Calculated properties

Within PBEsol ΔSCF on r²SCAN+rVV10 geometries, a Cl atom (bonded to 3 Ru of the surface; one of 2 alike) of reacted WCl5 (split into Cl3W (on Ru) and 2 × Cl (on Ru)) on pristine Ru(0001) (surface coverage 0.99 nm⁻²) (remark: not checked against measurements; other products may be lower) is found to have a BE(Cl 2p3/2) + Φ(adsorbate-free surface) − BE(Cl 2p3/2, Cl bonded to H in HCl gas) of -3.29 eV.

A Cl atom (bonded to Ta) of intact adsorbed TaCl5 on amorphous HfO2 with 6.7 OH per nm² (coverage 0.84 per nm²) was studied in HSE06 ΔSCF on r²SCAN+rVV10 geometries (remark: not checked against measurements; one small patch, and a learned potential made the glass; a bond of the surface opens), where its Cl 2p3/2 core-electron binding energy shift (ΔCEBE) from Cl attached to Ta by a bond of 2.27 Å in gaseous TaCl5 equals -2.50 eV.

A Cl atom (bonded to Ta; Cl-Ta 2.31 Å; one of 4 alike) of intact adsorbed TaCl5 on am-SiO2 with a surface concentration of 4.1 Si-CH3 moieties per nm² (surface coverage 0.69 nm⁻²) was studied in r²SCAN ΔSCF on r²SCAN+rVV10 geometries (remark: not checked against measurements; one small patch, and a learned potential made the glass), where its Cl 2p3/2 core-electron binding energy shift (ΔCEBE) from Cl attached to Ta by a bond of 2.27 Å in gaseous TaCl5 equals -2.12 eV, its initial-state part of the Cl 2p3/2 shift (relative to Cl bonded to Ta in gaseous TaCl5, 2.27 Å from its heavy neighbour) equals -1.31 eV and its final-state (screening) part of the Cl 2p3/2 shift (relative to Cl bonded to Ta in gaseous TaCl5, 2.27 Å from its heavy neighbour) equals -0.81 eV.

A Cl atom (bonded to Si; one of 2 alike) of intact adsorbed SiCl2 on non-crystalline Al2O3 carrying 7.2 OH per nm² of surface (surface coverage 0.90 nm⁻²) was studied in r²SCAN ΔSCF on r²SCAN+rVV10 geometries (remark: not checked against measurements; one small patch, and a learned potential made the glass; the surface is metastable, as it has a lower form; at best metastable, as a reacted form is lower; a bond of the surface opens), where its Cl 2p3/2 core-electron binding energy shift (ΔCEBE) relative to Cl bound to Si in an isolated SiCl2 molecule equals -2.26 eV, its Cl 2p3/2 binding-energy shift excluding final-state relaxation, relative to Cl bound to Si in gaseous SiCl2 equals -1.42 eV and its Cl 2p3/2 final-state shift (screening part only) vs. Si-bonded Cl in SiCl2(g) equals -0.84 eV.